First-principles data

Within r2SCAN, Cu3SbS4 (space group Pmn2_1, No. 31) is found to have an elastic constant C11 of 118 GPa, an elastic constant C12 of 59.3 GPa, an elastic constant C13 of 45.5 GPa, an elastic constant C22 of 118 GPa, an elastic constant C23 of 45.4 GPa and an elastic constant C33 of 153 GPa.